{"formula": "GaLaSe3", "sg": "C2/m", "xc": "r2SCAN+rVV10", "Pugh's ductility index (B/G)": 2.11, "longitudinal wave velocity [km/s]": 3.98, "transverse acoustic velocity [km/s]": 2.15, "Debye sound velocity v_D [km/s]": 2.40, "T_Debye [K]": 240, "minimum lattice contribution to the thermal conductivity [W/mK]": 0.52}
{"formula": "Cr4InNiSe8", "sg": "F-43m", "xc": "r2SCAN meta-GGA", "Pugh's ductility index (B/G)": 2.27, "longitudinal wave velocity [km/s]": 4.53, "transverse acoustic velocity [km/s]": 2.39, "Debye sound velocity v_D [km/s]": 2.67, "T_Debye [K]": 287, "minimum lattice contribution to the thermal conductivity [W/mK]": 0.67}
{"formula": "WLaO4F", "sg": "C2/m", "xc": "r2SCAN meta-GGA", "Pugh's ductility index (B/G)": 3.77, "longitudinal wave velocity [km/s]": 4.13, "transverse acoustic velocity [km/s]": 1.83, "Debye sound velocity v_D [km/s]": 2.06, "T_Debye [K]": 231, "minimum lattice contribution to the thermal conductivity [W/mK]": 0.61}
{"formula": "Na2KBN2", "sg": "I4/mmm", "xc": "r2SCAN meta-GGA", "Pugh's ductility index (B/G)": 5.11, "longitudinal wave velocity [km/s]": 5.19, "transverse acoustic velocity [km/s]": 2.04, "Debye sound velocity v_D [km/s]": 2.32, "T_Debye [K]": 279, "minimum lattice contribution to the thermal conductivity [W/mK]": 0.84}
{"formula": "Ca2NiCu", "sg": "P21/m", "xc": "r2SCAN meta-GGA", "remark": "metallic, and in good metals electrons carry most of the heat", "Pugh's ductility index (B/G)": 1.87, "longitudinal wave velocity [km/s]": 4.45, "transverse acoustic velocity [km/s]": 2.48, "Debye sound velocity v_D [km/s]": 2.77, "T_Debye [K]": 292, "minimum lattice contribution to the thermal conductivity [W/mK]": 0.66}
{"formula": "Al6Pd5Ir", "sg": "Immm", "xc": "r2SCAN meta-GGA", "remark": "metallic, and in good metals electrons carry most of the heat", "Pugh's ductility index (B/G)": 3.58, "longitudinal wave velocity [km/s]": 5.34, "transverse acoustic velocity [km/s]": 2.41, "Debye sound velocity v_D [km/s]": 2.71, "T_Debye [K]": 335, "minimum lattice contribution to the thermal conductivity [W/mK]": 0.97}
{"formula": "SnAlRh4Mg2", "sg": "P4/mmm", "xc": "r2SCAN meta-GGA", "remark": "metallic, and in good metals electrons carry most of the heat", "Pugh's ductility index (B/G)": 1.76, "longitudinal wave velocity [km/s]": 5.90, "transverse acoustic velocity [km/s]": 3.35, "Debye sound velocity v_D [km/s]": 3.73, "T_Debye [K]": 454, "minimum lattice contribution to the thermal conductivity [W/mK]": 1.2}
{"formula": "Ga3Co", "sg": "Cmcm", "xc": "r2SCAN meta-GGA", "remark": "metallic, and in good metals electrons carry most of the heat", "Pugh's ductility index (B/G)": 2.05, "longitudinal wave velocity [km/s]": 4.86, "transverse acoustic velocity [km/s]": 2.65, "Debye sound velocity v_D [km/s]": 2.95, "T_Debye [K]": 362, "minimum lattice contribution to the thermal conductivity [W/mK]": 0.96}
{"formula": "Al3Cu2Ca4", "sg": "C2/m", "xc": "r2SCAN meta-GGA", "remark": "metallic, and in good metals electrons carry most of the heat", "Pugh's ductility index (B/G)": 1.64, "longitudinal wave velocity [km/s]": 4.78, "transverse acoustic velocity [km/s]": 2.77, "Debye sound velocity v_D [km/s]": 3.08, "T_Debye [K]": 317, "minimum lattice contribution to the thermal conductivity [W/mK]": 0.69}
{"formula": "Hf3Co2Si3", "sg": "Cmcm", "xc": "r2SCAN meta-GGA", "remark": "metallic, and in good metals electrons carry most of the heat", "Pugh's ductility index (B/G)": 1.58, "longitudinal wave velocity [km/s]": 5.66, "transverse acoustic velocity [km/s]": 3.32, "Debye sound velocity v_D [km/s]": 3.68, "T_Debye [K]": 444, "minimum lattice contribution to the thermal conductivity [W/mK]": 1.1}
{"formula": "ReC2O2I2", "sg": "R-3", "xc": "r2SCAN+rVV10", "Pugh's ductility index (B/G)": 1.71, "longitudinal wave velocity [km/s]": 1.90, "transverse acoustic velocity [km/s]": 1.09, "Debye sound velocity v_D [km/s]": 1.21, "T_Debye [K]": 125, "minimum lattice contribution to the thermal conductivity [W/mK]": 0.27}
{"formula": "tetradymite (Bi2Te2S)", "xc": "r2SCAN+rVV10", "Pugh's ductility index (B/G)": 1.65, "longitudinal wave velocity [km/s]": 2.74, "transverse acoustic velocity [km/s]": 1.58, "Debye sound velocity v_D [km/s]": 1.76, "T_Debye [K]": 165, "minimum lattice contribution to the thermal conductivity [W/mK]": 0.33}
{"formula": "Sc3PdO6", "sg": "R-3", "xc": "r2SCAN meta-GGA", "Pugh's ductility index (B/G)": 2.55, "longitudinal wave velocity [km/s]": 7.58, "transverse acoustic velocity [km/s]": 3.84, "Debye sound velocity v_D [km/s]": 4.31, "T_Debye [K]": 561, "minimum lattice contribution to the thermal conductivity [W/mK]": 1.6}
{"formula": "YTi2Sn", "sg": "Cmcm", "xc": "r2SCAN meta-GGA", "remark": "metallic, and in good metals electrons carry most of the heat", "Pugh's ductility index (B/G)": 1.65, "longitudinal wave velocity [km/s]": 5.29, "transverse acoustic velocity [km/s]": 3.06, "Debye sound velocity v_D [km/s]": 3.40, "T_Debye [K]": 359, "minimum lattice contribution to the thermal conductivity [W/mK]": 0.80}
{"formula": "TaCu2Au3", "sg": "P4/mmm", "xc": "r2SCAN meta-GGA", "remark": "metallic, and in good metals electrons carry most of the heat", "Pugh's ductility index (B/G)": 3.97, "longitudinal wave velocity [km/s]": 3.79, "transverse acoustic velocity [km/s]": 1.64, "Debye sound velocity v_D [km/s]": 1.86, "T_Debye [K]": 222, "minimum lattice contribution to the thermal conductivity [W/mK]": 0.63}
{"formula": "PdLa4S7", "sg": "C2/m", "xc": "r2SCAN meta-GGA", "Pugh's ductility index (B/G)": 2.72, "longitudinal wave velocity [km/s]": 4.50, "transverse acoustic velocity [km/s]": 2.23, "Debye sound velocity v_D [km/s]": 2.51, "T_Debye [K]": 256, "minimum lattice contribution to the thermal conductivity [W/mK]": 0.58}